Calculated properties

Crystal  Space group  Case  Theory  Surface energy [J/m²]
Heusler Ni2MnSn  Fm-3m  (110) face, 4.3 Å film  MACE-MPA-0 (machine-learned potential)  1.20